Simulation summary

Mg on the Si site at the (114)[1-10] symmetric tilt grain boundary in C11b WSi2, Si substitutional site, 2.6 Å off the boundary plane, 1 solute/0.82 nm² / r2SCAN (remark: not checked against measurements) / segregation energy relative to a substitutional site in bulk WSi2 (negative = favorable segregation): -0.04 eV